Simulation summary

Compound	Theory	Density [g cm⁻³]	Energy relative to the most stable decomposition products [meV atom⁻¹]
pyrochlore Nd2O7Pt2	r²SCAN	9.26	-75